Q: What does HSE06 on r²SCAN geometries give for an O atom (bonded to 1 In, 1 Ga and 1 Zn; 3.70 Å from the defect) at interstitial H (charge +1; as a hydroxyl; nearest metals Ga at 2.4 Å, In at 2.6 Å, In at 2.7 Å, In at 2.8 Å and In at 3.1 Å) in amorphous indium gallium zinc oxide with an atomic ratio of In:Ga:Zn = 2:1:3 (remark: such values missed their lab check; a learned potential made the glass)?
A: The ¹⁷O NMR quadrupolar coupling parameter C_Q is 5.12 MHz.

Task: estimate the r²SCAN with semicore states result for an O atom (bonded to 1 In, 2 Ga and 1 Zn at 1.89 to 2.27 Å) in amorphous InGaZnO₄ with a low mass density of 5.53 g cm⁻³ (no defects, quench #5) (remark: such values missed their lab check; a learned potential made the glass).
Answer: ¹⁷O NMR quadrupolar coupling parameter C_Q 2.99 MHz

Q: What does HSE06 on r²SCAN geometries give for an O atom (bonded to 4 In; 3.32 Å from the defect) at an O vacancy (charge +2; the missing O was bonded to 1 In and 2 Zn; nearest metals In at 2.4 Å, Zn at 2.4 Å, Zn at 2.7 Å, In at 3.6 Å and In at 3.7 Å) in amorphous InZnO_x (In/Zn = 5/1) (remark: such values missed their lab check; a learned potential made the glass; the sign means little, as η is near 1)?
A: The ¹⁷O NMR quadrupolar coupling parameter C_Q is -2.38 MHz.

Task: estimate the HSE06 on r²SCAN geometries result for an O atom (bonded to 3 In and 1 Ga; 3.95 Å from the defect) at interstitial H (charge -1; as H on metal; nearest metals In at 1.8 Å, In at 1.9 Å, Ga at 3.1 Å, In at 3.2 Å and In at 3.4 Å) in amorphous In-Ga oxide (In:Ga = 3:1) (remark: such values missed their lab check; a learned potential made the glass; usually not the lowest form at this charge; includes a lasting rearrangement of the glass).
Answer: ¹⁷O NMR quadrupolar coupling parameter C_Q 2.89 MHz